When BaIn6O12Sr2 (P-6, no. 174) is calculated with DFT-r2SCAN, the shear modulus μ is 64.5 GPa, the E is 168 GPa, the transverse contraction ratio is 0.30, the crystal density is 6.91 g/cc, the modulus of hydrostatic compression is 142 GPa and the universal elastic anisotropy index is 0.10.

When Br8Cu3Tl (Pm, no. 6) is calculated with r2SCAN+U+rVV10, the mean atoms-in-molecules (AIM) basin volume for Tl is 19.5 Å³, the mean atoms-in-molecules (AIM) basin volume for Cu is 13.9 Å³ and the mean atoms-in-molecules (AIM) basin volume for Br is 32.7 Å³.

We ran DFT-r2SCAN on Ga2Mg3Zn2 (Immm, no. 71) (remark: metallic, and in good metals electrons carry most of the heat) and found that its Pugh's ratio B/G is 1.95, its longitudinal speed of sound is 4.67 km/s, its shear wave velocity is 2.58 km/s, its average sound velocity is 2.87 km/s, its Debye temperature θD is 326 K and its lower limit of lattice thermal conductivity is 0.80 W m⁻¹ K⁻¹.

We ran r2SCAN+rVV10 on CdCu2I4 (P-42m, no. 111) and found that its EFG tensor eigenvalue Vzz for Cu is -0.45 ×10²¹ V/m², its ηQ(Cu) is 0.36, its abs(CQ) for Cu is 2.40 MHz, its highest NQR transition frequency for Cu is 1.23 MHz, its EFG tensor eigenvalue Vzz for Cd is -0.47 ×10²¹ V/m² and its ηQ(Cd) is 0.00.

When Cl8Fe2NaRb (C2/m, no. 12) is calculated with r2SCAN+U+rVV10, the ΔHf is -1.43 eV per atom.

We ran DFT-r2SCAN on NaO8 (R-3m, no. 166) and found that its magnetic moment per atom is 0.33 Bohr magnetons per atom.

When LaMg2Pd9 (P4/mmm) is calculated with DFT-r2SCAN, the ε′(633 nm) is 1.2 and the Im(ε) at 633 nm is 17.

We ran DFT-r2SCAN on Ba2NiAgN (P4/mmm) and found that its ΔHf is -0.42 eV per atom.

We ran DFT-r2SCAN on Ti2CoRhBi2 (Pm) and found that its mh* along b is 0.74 m₀, its hole band mass in a direction inclined at 4° to [100] is 0.99 m₀ and its hole effective mass at 4° from the normal to the ab plane is 4.3 m₀.

We ran r2SCAN+rVV10 on Ge2SSe (Pmc2_1, no. 26) and found that its EFG tensor eigenvalue Vzz for Se is -10.9 ×10²¹ V/m², its ηQ(Se) is 0.32, its EFG tensor eigenvalue Vzz for S is -6.83 ×10²¹ V/m², its ηQ(S) is 0.08, its abs(CQ) for S is 11.5 MHz and its highest NQR transition frequency for S is 5.73 MHz.

We ran DFT-r2SCAN on Ag2ZnBi (P4/mmm) and found that its Fermi-level DOS projected onto Ag 4d orbitals (per eV per Ag atom) is 0.034, its Fermi-level DOS projected onto Zn 3d orbitals (per eV per Zn atom) is 0.003, its Fermi-level DOS projected onto Bi 6s orbitals (per eV per Bi atom) is 0.027 and its Fermi-level DOS projected onto Bi 6p orbitals (per eV per Bi atom) is 0.41.

When C15H10BrClO2S (P-1) is calculated with r2SCAN+rVV10, the V/N is 11.4 Å3/atom.

When Cs7Ca4(N3)15 (P-1) is calculated with r2SCAN+SOC, the electronic band gap at the r2SCAN+SOC level is 4.40 eV.

We ran DFT-r2SCAN on LaPd2Ge2 (I4/mmm) and found that its intraband plasma frequency is 5.14 eV, its r.m.s. Fermi speed is 6.15 ×10⁵ m/s, its λ × ρ0 is 12.3 ×10⁻¹⁶ Ω m², its plasma frequency along the direction where it is lowest is 4.51 eV, its maximum plasma energy ħω_p is 6.21 eV and its figure of merit ρλ along the optimal transport axis is 8.83 ×10⁻¹⁶ Ω m².

We ran r2SCAN+U on manganic oxide (Mn2O3) (R-3, no. 148) and found that its Pugh's ratio B/G is 2.87, its longitudinal speed of sound is 7.37 km/s, its shear wave velocity is 3.59 km/s, its average sound velocity is 4.04 km/s, its Debye temperature θD is 558 K and its lower limit of lattice thermal conductivity is 1.7 W m⁻¹ K⁻¹.

We ran DFT-r2SCAN on AuGe2In3Yb3 (P-62m, no. 189) (remark: metallic, and in good metals electrons carry most of the heat) and found that its Pugh's ratio B/G is 1.67, its longitudinal speed of sound is 3.49 km/s, its shear wave velocity is 2.01 km/s, its average sound velocity is 2.24 km/s, its Debye temperature θD is 235 K and its lower limit of lattice thermal conductivity is 0.52 W m⁻¹ K⁻¹.